First-principles data

Task: estimate the PBEsol result for (0001) cleavage through a layer of interstitial C in Co (space group #194) (C areal density 4.78 nm⁻², i.e. 1 per 4 in-plane primitive cells, uncharged cell, interlayer spacing 1.98 Å at the cut).
Answer: rigid separation energy (at a rigid opening of 2.2 Å) 5.268 J/m² and rigid separation energy (rigidly separated, far apart) 5.532 J/m²

Task: estimate the HSE06 on r²SCAN geometries result for an O atom (bonded to 3 In; 3.96 Å from the defect) at interstitial H (charge -1; as H on metal; nearest metals In at 2.0 Å, In at 2.0 Å, In at 2.6 Å, In at 2.8 Å and In at 3.4 Å) in amorphous In2O3 (remark: such values missed their lab check; a learned potential made the glass; usually not the lowest form at this charge).
Answer: quadrupole coupling C_Q of ¹⁷O 3.82 MHz

Task: estimate the ωB97X-D3(BJ) result for gaseous SbHBr2 (name: dibromohydridoantimony).
Answer: harmonic wavenumber (mode 1 of 6 in ascending order) 85 cm-1, harmonic wavenumber (mode 2 of 6 in ascending order) 270 cm-1, harmonic wavenumber (mode 3 of 6 in ascending order) 274 cm-1, harmonic wavenumber (mode 4 of 6 in ascending order) 628 cm-1, harmonic wavenumber (mode 5 of 6 in ascending order) 646 cm-1 and harmonic wavenumber (mode 6 of 6 in ascending order) 2009 cm-1

Q: What does r²SCAN+rVV10//rev-vdW-DF2 give for the dissociation step *CH3N(CH2)CH2C(CH2)O → *CH2C(CH2)O + *CH3NCH2 on the (111) facet of Cu (remark: not checked against measurements)?
A: The reaction energy (each species adsorbed separately) is 0.05 eV.